At the HSE06 level, CaHOF (space group R3m) (biaxially strained by +1.6% in the (0001) plane, cell otherwise fixed) shows a calculated band gap of 6.5 eV. At the PBEsol level, TaNbSi2P2 (space group P4mm) shows a calculated band gap of 0.0 eV. According to r2SCAN, Li2CdSnTe2Se2 (space group Fmm2) has a calculated band gap of 1.0 eV. According to vdW-DF3-opt2, TaPd2Cu (space group I4/mmm) has a calculated band gap of 0.0 eV. According to HSE06, ScZrCuZn (space group P4mm) has a calculated band gap of 0.0 eV. At the r2SCAN level, Hf4Al2Si3Ge (space group Cm) shows a calculated band gap of 0.0 eV. According to PBEsol0, ZnGa2SnN4 (space group I-42m) (using the ZnGa2GeN4 cell parameters) has a calculated band gap of 3.0 eV. At the PBEsol level, Ba2ZnIn (space group P4/mmm) shows a calculated band gap of 0.0 eV. According to MS-PBEl, AlB3As4 (space group R3m) (5 GPa) (remark: doubtful: the gap is so narrow that the bands may be crossed or inverted) has a calculated band gap of 0.1 eV. According to HSE06, RbKZn2Sb2 (space group P-3m1) has a calculated band gap of 1.3 eV. According to optB88-vdW, orthorhombic tin selenide (space group Pnma) (+2.25% shear deformation between [010] and [100]) (remark: doubtful: the k-points may have missed a band edge, or a crossing of bands) has a calculated band gap of 0.8 eV. Measurements on unstrained SnSe (Pnma) find a band gap of 0.9 eV (indirect). According to OFR2, ordered In0.5Ga0.5P (space group P3m1) (1.5 GPa) has a calculated band gap of 0.9 eV. Measurements on In0.5Ga0.5P (phase not stated) find a band gap of 1.83 eV (p-type layer in tandem cell).